Relaxed structures from a DFT study of Ti on Hf's site in a stack of amorphous HfO2 and amorphous SiO2 between TiN(001) electrodes with 1.7 more O per nm²

They can include metastable forms and reference structures, such as a clean host or a free molecule. Learned potentials proposed many of the starting structures, and made any amorphous part.

A periodic cell (Hf34N65O122Si24Ti66, net moment 1 μB), relaxed in r2SCAN:
311
Lattice="10.79 0 0 0 10.79 0 -0.2897 2.055 31.5144" pbc="T T T"
N 10.585 1.149 -0.003
N 5.56 4.429 0.028
N 0.587 7.733 0.018
N 8.879 9.417 0.041
N 2.269 10.232 0.032
N 6.408 0.302 0.052
N 3.955 1.956 0.051
N 8.079 2.749 0.11
Ti 3.508 4.026 0.148
N 9.723 5.286 0.081
Ti 1.025 5.707 0.145
N 7.212 6.89 0.08
Ti 2.671 8.152 0.148
N 4.708 8.56 0.07
Ti 4.331 10.638 0.081
Ti 5.986 2.343 0.168
Ti 5.139 6.503 0.152
N 8.499 0.699 2.104
Ti 10.569 1.112 2.072
N 1.835 1.529 2.078
Ti 3.884 1.925 2.133
N 6.003 2.352 2.13
Ti 8.135 2.763 2.127
N 10.152 3.189 2.093
Ti 1.395 3.552 2.135
N 3.5 4.016 2.127
N 7.655 4.838 2.113
Ti 9.69 5.263 2.128
N 1 5.678 2.117
Ti 3.079 6.089 2.133
N 5.166 6.51 2.132
Ti 7.27 6.933 2.132
N 9.307 7.343 2.103
Ti 0.538 7.776 2.143
N 2.657 8.174 2.119
N 6.832 8.997 2.099
Ti 8.898 9.421 2.118
N 0.173 9.838 2.073
Ti 2.226 10.285 2.125
N 4.337 10.658 2.115
Ti 6.441 0.275 2.151
Ti 5.619 4.44 2.167
Ti 4.772 8.597 2.158
N 6.42 0.278 4.245
N 10.563 1.119 4.235
N 3.911 1.947 4.248
Ti 6.003 2.351 4.228
N 1.42 3.605 4.238
Ti 3.492 4.026 4.228
N 5.583 4.434 4.249
N 9.724 5.265 4.241
Ti 1.016 5.693 4.214
Ti 5.154 6.513 4.231
N 0.594 7.764 4.235
Ti 2.668 8.167 4.236
Ti 6.841 9.005 4.24
N 8.904 9.415 4.233
Ti 0.178 9.835 4.234
N 2.254 10.254 4.235
Ti 4.337 10.666 4.229
Ti 8.493 0.706 4.301
Ti 1.839 1.533 4.28
N 8.076 2.771 4.251
Ti 10.138 3.186 4.288
Ti 7.663 4.841 4.282
N 3.084 6.1 4.264
N 7.245 6.922 4.257
Ti 9.314 7.336 4.287
N 4.758 8.586 4.25
N 5.995 2.356 6.342
Ti 1.399 3.623 6.347
N 3.49 4.035 6.337
Ti 5.576 4.452 6.329
Ti 9.729 5.273 6.344
N 5.168 6.516 6.349
Ti 0.601 7.772 6.335
Ti 4.773 8.578 6.339
Ti 8.913 9.403 6.346
Ti 2.255 10.253 6.341
Ti 6.43 11.046 6.338
N 8.493 0.695 6.377
Ti 10.569 1.099 6.381
N 1.835 1.542 6.366
Ti 3.909 1.971 6.394
Ti 8.063 2.779 6.382
N 10.134 3.188 6.401
N 7.654 4.846 6.384
N 1.009 5.697 6.37
Ti 3.101 6.102 6.416
Ti 7.233 6.923 6.401
N 9.321 7.337 6.398
N 2.683 8.181 6.363
N 6.842 8.997 6.408
N 0.192 9.833 6.386
N 4.341 10.663 6.361
Ti 8.473 0.646 8.435
Ti 1.794 1.553 8.414
Ti 5.993 2.357 8.42
N 1.39 3.652 8.449
Ti 3.466 4.079 8.396
N 5.553 4.444 8.373
N 9.735 5.257 8.433
Ti 5.173 6.531 8.432
N 0.61 7.769 8.45
N 4.786 8.611 8.428
N 8.94 9.401 8.429
N 2.295 10.271 8.436
Ti 4.371 10.599 8.373
N 3.897 1.953 8.488
Ti 10.146 3.249 8.458
Ti 7.642 4.794 8.472
Ti 0.968 5.728 8.474
Ti 9.373 7.335 8.488
Ti 2.684 8.223 8.468
Ti 0.224 9.772 8.506
N 6.402 11.057 8.452
N 10.571 1.099 8.573
N 8.063 2.756 8.601
N 3.095 6.128 8.602
N 7.252 6.914 8.567
Ti 6.849 9.058 8.571
O 5.907 2.46 10.403
O 7.601 4.766 10.506
O 5.201 6.492 10.535
O 2.827 8.16 10.507
O 0.517 9.903 10.505
O 8.527 11.445 10.458
O 1.712 1.929 10.582
Hf 3.885 2.094 10.615
O 3.167 4.071 10.578
O 1.041 5.83 10.628
O 9.263 7.104 10.577
O 7.148 8.907 10.611
O 10.124 3.054 10.672
Hf 3.266 6.201 10.807
Hf 7.201 6.789 10.765
Hf 10.613 0.983 11.015
Hf 7.819 2.745 10.976
O 3.929 10.875 11.159
Hf 1.092 3.912 11.421
Hf 2.249 9.741 11.67
Hf 7.883 10.175 12.044
Hf 10.491 7.003 12.088
O 6.807 1.174 12.467
O 9.348 1.183 12.642
O 4.241 2.305 12.568
O 1.057 11.193 12.557
O 10.545 4.995 12.688
O 2.595 5.434 12.72
O 1.389 8.053 12.668
O 9.421 8.887 12.687
O 7.964 3.533 12.872
O 7.176 6.711 12.882
O 6.093 9.571 12.972
O 5.125 4.645 13.074
Hf 4.878 11.282 13.248
O 1.589 2.976 13.32
O 4.226 7.559 13.434
O 3.106 10.309 13.662
Hf 3.508 3.782 13.792
Hf 6.835 4.881 13.851
Hf 8.034 1.784 14.09
Hf 2.472 7.072 14.064
Hf 6.007 7.937 14.144
O 10.116 6.947 14.211
Hf 1.748 1.029 14.331
O 8.214 10.415 14.394
Hf 10.406 4.883 14.695
Hf 9.71 8.989 14.71
O 3.635 1.849 14.78
O 5.957 11.56 14.963
O 9.628 2.982 15.061
O 1.516 5.553 15.14
O 0.108 10.696 15.056
O 6.673 3.207 15.164
O 5.947 6.186 15.229
O 1.781 8.435 15.453
O 8.393 5.194 15.564
O 7.895 8.205 15.56
O 4.099 4.094 15.747
O 5.293 9.068 15.768
O 8.147 1.45 16.204
O 1.269 1.992 16.217
Hf 7.074 10.26 16.245
Hf 4.996 2.143 16.273
O 3.405 6.884 16.309
Hf 10.194 1.134 16.575
Hf 3.439 9.147 16.593
O 10.265 8.007 16.707
O 3.228 11.067 16.741
Hf 8.088 3.46 16.817
Hf 4.936 5.604 16.823
O 10.51 5.471 16.853
Hf 1.276 6.854 16.855
Hf 8.563 6.752 16.976
O 9.046 10.216 17.154
O 6.113 3.849 17.517
O 6.043 11.532 17.518
O 9.829 2.802 17.719
O 6.635 6.7 17.722
Hf 2.185 1.557 18.047
O 4.045 2.505 18.137
O 1.577 8.557 18.126
O 6.874 9.268 18.145
O 0.486 11.081 18.119
O 8.549 4.924 18.322
Hf 10.334 9.259 18.433
O 4.088 8.994 18.521
Hf -0.037 4.325 18.617
O 1.497 5.816 18.63
O 4.339 6.215 18.666
O 1.447 3.145 19.015
O 9.091 7.422 18.987
O 7.497 2.097 19.1
Hf 5.654 7.886 19.07
Hf 5.767 3.008 19.33
Hf 7.042 10.923 19.304
Ti 2.467 9.072 19.838
O 2.714 11.238 19.826
O 8.985 10.302 19.964
Hf 2.876 5.715 20.082
Hf 8.325 5.908 20.142
O 5.327 11.928 20.128
O 0.411 9.229 20.384
O 6.965 4.254 20.594
O 4.502 4.469 20.588
O 10.075 4.742 20.566
O 6.23 6.613 20.617
O 6.291 9.336 20.609
O 3.079 7.554 20.676
Si 3.897 11.609 20.862
Si 10.008 9.979 21.214
Si 5.801 5.177 21.285
O 1.654 5.11 21.542
O 4.136 10.216 21.672
O 3.719 2.079 21.877
O -0.203 11.279 21.944
Si 0.239 4.501 21.957
Si 5.684 9.784 22.041
O 8.354 6.231 22.06
O 0.355 2.933 22.297
O 9.286 9.035 22.316
O 6.543 11.09 22.51
O 5.675 5.143 22.875
Si 0.438 1.505 23.014
O 5.652 8.707 23.235
O 10.318 5.147 23.256
O 1.972 11.871 23.344
Si 3.368 1.866 23.478
O 6.565 2.768 23.48
Si 8.888 5.871 23.529
O 0.646 8.432 23.643
Si 9.819 8.614 23.801
Si 6.231 12.013 23.829
O 3.196 9.172 24.044
Si 6.381 4.276 24.071
O 4.626 11.838 24.107
O 7.831 4.938 24.339
O 9.119 7.26 24.314
O 3.198 3.177 24.41
O 10.488 12.169 24.443
Si 4.628 8.543 24.478
Si 1.768 8.861 24.736
O 4.354 6.983 24.806
O 9.546 9.774 24.882
O 7.095 11.477 25.043
O 5.405 4.217 25.361
O 1.251 10.191 25.477
Si -0.215 10.892 25.464
Si 3.848 3.886 25.741
O 1.98 7.64 25.786
O 5.15 9.179 25.874
O 2.981 5.212 26.06
Si 3.315 6.765 26.058
Si 7.167 11.582 26.667
O 10.258 11.34 26.949
O 7.877 2.21 26.965
O 3.753 3.087 27.127
O 7.877 10.21 27.151
O 5.635 11.72 27.186
O 4.032 7.349 27.401
Si 4.936 8.71 27.44
O 8.232 4.815 27.592
O 8.693 7.504 27.613
O 1.706 12.422 27.649
O 10.194 3.008 27.819
Si 8.595 3.268 27.974
Si 0.125 12.36 28.03
Si 7.925 8.886 28.111
O 6.339 8.466 28.161
O 4.183 9.88 28.297
Si 2.84 2.536 28.362
Si 8.557 6.128 28.528
Si 5.014 11.269 28.612
O 3.943 12.388 29.204
O 2.116 3.521 29.395
O 9.824 5.652 29.441
O 8.111 2.922 29.472
O 8.689 9.297 29.47
O -0.084 11.81 29.508
O 7.365 6.506 29.564
O 6.252 11.062 29.586
Ti 8.171 2.783 31.29
Ti 1.638 3.59 31.261
Ti 9.917 5.285 31.266
Ti 8.974 9.365 31.278
Ti 7.316 6.858 31.371
Ti 6.53 11.076 31.442
Ti -0.109 11.855 31.352
N 1.158 5.656 31.502
N 2.793 8.148 31.499

A periodic cell (Hf34N65O122Si24Ti66, net moment 1 μB), relaxed in HSE06:
311
Lattice="10.79 0 0 0 10.79 0 -0.2897 2.055 31.5144" pbc="T T T"
N 10.606 1.171 0.038
N 1.444 3.59 0.034
N 6.4 0.3 0.078
N 3.938 1.962 0.089
N 5.551 4.439 0.063
N 9.718 5.306 0.129
N 7.208 6.878 0.143
N 0.581 7.742 0.056
N 4.691 8.558 0.115
N 8.867 9.419 0.08
N 2.26 10.25 0.073
Ti 4.322 10.639 0.146
Ti 5.981 2.322 0.214
N 8.053 2.76 0.159
Ti 3.493 4.037 0.195
Ti 1.051 5.74 0.195
Ti 5.08 6.517 0.198
Ti 2.658 8.138 0.189
N 8.49 0.708 2.125
Ti 10.586 1.099 2.11
N 1.828 1.534 2.106
Ti 8.171 2.766 2.145
N 10.145 3.198 2.098
N 7.65 4.831 2.129
N 0.989 5.683 2.142
Ti 3.075 6.082 2.126
Ti 7.263 6.935 2.143
N 9.306 7.354 2.121
N 2.644 8.181 2.135
N 6.823 9.007 2.104
N 0.159 9.842 2.076
N 4.339 10.66 2.139
Ti 6.412 0.294 2.182
Ti 3.836 1.93 2.152
N 5.993 2.358 2.152
Ti 1.38 3.527 2.182
N 3.494 4.018 2.152
Ti 5.638 4.447 2.209
Ti 9.652 5.286 2.157
N 5.159 6.511 2.156
Ti 0.52 7.805 2.193
Ti 4.795 8.593 2.203
Ti 8.859 9.41 2.159
Ti 2.241 10.323 2.154
N 10.559 1.128 4.238
Ti 5.999 2.325 4.236
N 8.069 2.782 4.24
N 1.418 3.611 4.24
Ti 3.486 4.041 4.218
N 9.72 5.266 4.237
Ti 1.05 5.733 4.209
Ti 5.098 6.525 4.218
N 0.581 7.77 4.233
N 8.907 9.422 4.237
Ti 0.155 9.814 4.201
N 2.243 10.256 4.246
Ti 4.353 10.683 4.202
Ti 8.452 0.743 4.341
Ti 1.844 1.528 4.33
N 3.898 1.952 4.252
Ti 10.131 3.219 4.298
N 5.563 4.441 4.258
Ti 7.629 4.812 4.299
N 3.085 6.106 4.278
N 7.237 6.924 4.256
Ti 9.343 7.309 4.327
Ti 2.634 8.152 4.272
N 4.742 8.593 4.255
Ti 6.846 9.031 4.252
N 6.413 11.061 4.253
N 5.99 2.359 6.334
Ti 1.377 3.585 6.309
N 3.486 4.039 6.319
Ti 5.591 4.487 6.295
Ti 9.7 5.289 6.307
N 5.158 6.523 6.329
Ti 0.604 7.803 6.287
Ti 4.786 8.568 6.3
Ti 8.887 9.388 6.322
Ti 2.234 10.31 6.314
Ti 6.439 11.048 6.315
N 8.489 0.696 6.365
Ti 10.575 1.091 6.364
N 1.828 1.555 6.365
Ti 3.882 2.002 6.405
Ti 8.064 2.789 6.38
N 10.12 3.196 6.407
N 7.649 4.851 6.384
N 1.002 5.706 6.365
Ti 3.136 6.075 6.449
Ti 7.191 6.919 6.399
N 9.31 7.34 6.401
N 2.681 8.188 6.356
N 6.838 9.005 6.414
N 0.18 9.832 6.394
N 4.337 10.67 6.361
N 5.543 4.457 8.345
Ti 4.404 10.606 8.339
Ti 8.437 0.686 8.391
Ti 1.804 1.535 8.371
Ti 5.976 2.324 8.393
Ti 10.151 3.309 8.426
N 1.382 3.66 8.419
Ti 3.468 4.088 8.372
Ti 7.605 4.764 8.441
N 9.727 5.256 8.41
Ti 0.988 5.745 8.436
Ti 5.136 6.544 8.408
Ti 9.406 7.308 8.441
N 0.605 7.784 8.425
Ti 2.644 8.242 8.418
N 4.784 8.621 8.388
N 8.947 9.406 8.403
N 2.297 10.279 8.398
N 6.391 11.06 8.441
N 10.578 1.097 8.542
N 3.886 1.948 8.471
N 7.243 6.916 8.534
Ti 6.857 9.091 8.549
Ti 0.162 9.752 8.507
N 8.066 2.768 8.586
N 3.084 6.144 8.581
O 5.901 2.462 10.365
O 0.503 9.915 10.449
O 8.518 11.459 10.42
O 3.159 4.086 10.549
O 7.584 4.774 10.462
O 5.19 6.514 10.507
O 9.256 7.107 10.537
O 2.813 8.18 10.457
O 1.706 1.944 10.552
Hf 3.875 2.111 10.588
O 10.128 3.069 10.629
O 1.033 5.837 10.592
O 7.142 8.921 10.559
Hf 7.189 6.797 10.711
Hf 3.252 6.217 10.753
Hf 7.807 2.754 10.935
Hf 10.604 1.004 10.961
O 3.923 10.891 11.123
Hf 1.098 3.925 11.391
Hf 2.249 9.764 11.623
Hf 10.483 7.015 12.047
Hf 7.876 10.187 12.009
O 6.801 1.176 12.447
O 4.236 2.308 12.543
O 1.043 11.197 12.507
O 9.337 1.184 12.597
O 1.388 8.065 12.62
O 10.555 5.014 12.66
O 2.605 5.447 12.691
O 9.404 8.89 12.656
O 7.955 3.536 12.832
O 7.166 6.717 12.847
O 6.094 9.576 12.944
O 5.128 4.642 13.059
Hf 4.882 11.293 13.229
O 1.598 2.983 13.288
O 4.224 7.585 13.458
O 3.094 10.332 13.607
Hf 3.515 3.785 13.771
Hf 6.838 4.89 13.819
Hf 2.458 7.092 14.023
Hf 8.043 1.792 14.055
Hf 6.021 7.945 14.128
O 10.137 6.968 14.174
Hf 1.742 1.037 14.282
O 8.208 10.421 14.372
Hf 10.416 4.914 14.668
Hf 9.699 8.999 14.678
O 3.634 1.849 14.758
O 9.63 3.016 15.026
O 0.1 10.7 15.02
O 5.958 11.567 14.951
O 6.697 3.216 15.132
O 1.526 5.579 15.116
O 5.958 6.189 15.209
O 1.82 8.434 15.45
O 8.411 5.221 15.529
O 7.907 8.216 15.545
O 4.124 4.088 15.729
O 5.314 9.078 15.755
O 8.172 1.46 16.164
O 1.284 1.956 16.196
Hf 7.084 10.279 16.241
Hf 5.005 2.146 16.26
O 3.422 6.88 16.338
Hf 10.209 1.125 16.564
Hf 3.472 9.133 16.589
O 10.272 8.014 16.691
O 3.268 11.053 16.747
Hf 8.12 3.482 16.751
O 10.527 5.474 16.831
Hf 4.954 5.598 16.811
Hf 1.294 6.858 16.847
Hf 8.576 6.762 16.968
O 9.049 10.224 17.153
O 6.145 3.82 17.496
O 6.083 11.561 17.52
O 9.831 2.804 17.681
O 6.643 6.701 17.707
Hf 2.207 1.529 18.033
O 4.059 2.499 18.119
O 1.569 8.544 18.128
O 6.866 9.271 18.145
O 0.496 11.068 18.102
O 8.567 4.927 18.291
Hf 10.334 9.256 18.429
O 4.091 8.965 18.522
Hf -0.022 4.313 18.592
O 1.516 5.793 18.611
O 4.368 6.186 18.668
O 1.448 3.121 18.974
O 9.099 7.411 18.971
Hf 5.664 7.87 19.068
O 7.511 2.059 19.177
Hf 5.793 2.982 19.315
Hf 7.048 10.907 19.325
Ti 2.468 9.049 19.83
O 2.725 11.22 19.826
O 8.996 10.276 19.977
Hf 2.89 5.692 20.07
Hf 8.34 5.887 20.129
O 5.322 11.915 20.134
O 0.426 9.23 20.379
O 10.086 4.724 20.546
O 6.98 4.249 20.57
O 4.521 4.45 20.585
O 6.248 6.597 20.61
O 6.286 9.326 20.627
O 3.07 7.528 20.662
Si 3.898 11.594 20.87
Si 10.028 9.969 21.221
Si 5.819 5.161 21.274
O 1.66 5.066 21.517
O 4.135 10.205 21.685
O 3.712 2.057 21.889
Si 0.241 4.482 21.943
O 8.364 6.21 22.045
O -0.192 11.268 21.954
Si 5.678 9.773 22.06
O 0.328 2.92 22.311
O 9.325 9.024 22.331
O 6.539 11.068 22.549
O 5.696 5.118 22.863
Si 0.431 12.286 23.031
O 10.329 5.149 23.235
O 5.638 8.696 23.251
O 1.965 11.884 23.372
Si 3.369 1.863 23.491
O 6.576 2.749 23.501
Si 8.895 5.859 23.514
O 0.657 8.404 23.687
Si 9.833 8.598 23.82
Si 6.232 12.001 23.86
Si 6.391 4.261 24.07
O 3.194 9.16 24.082
O 4.626 11.84 24.124
O 7.842 4.924 24.328
O 9.118 7.244 24.306
O 3.208 3.175 24.42
Si 4.626 8.53 24.5
O 10.481 12.142 24.456
O 4.351 6.972 24.826
Si 1.772 8.844 24.777
O 9.556 9.751 24.907
O 7.09 11.484 25.087
O 5.41 4.211 25.358
O 1.251 10.177 25.506
Si -0.213 10.876 25.488
Si 3.857 3.878 25.75
O 1.992 7.632 25.831
O 5.155 9.158 25.895
O 2.994 5.201 26.081
Si 3.326 6.753 26.084
Si 7.172 11.574 26.711
O 7.869 2.202 27.032
O 10.267 11.334 26.972
O 3.75 3.074 27.135
O 7.89 10.206 27.197
O 5.642 11.696 27.23
O 4.051 7.329 27.424
Si 4.948 8.693 27.46
O 8.244 4.812 27.657
O 8.711 7.498 27.676
O 1.697 12.42 27.684
O 10.187 2.99 27.866
Si 8.594 3.262 28.031
Si 0.12 12.344 28.072
O 6.351 8.453 28.175
Si 7.932 8.879 28.153
O 4.192 9.854 28.321
Si 2.847 2.522 28.375
Si 8.567 6.125 28.59
Si 5.008 11.246 28.647
O 3.936 12.369 29.215
O 2.134 3.511 29.418
O 8.116 2.931 29.533
O 9.825 5.657 29.515
O 8.675 9.292 29.524
O 7.369 6.508 29.617
O 6.229 11.048 29.64
O -0.081 11.805 29.555
Ti 1.641 3.584 31.248
Ti 8.148 2.786 31.34
Ti 9.943 5.292 31.327
Ti 8.988 9.355 31.313
Ti 7.278 6.844 31.408
Ti -0.116 11.85 31.403
N 2.79 8.156 31.485
Ti 6.537 11.125 31.476
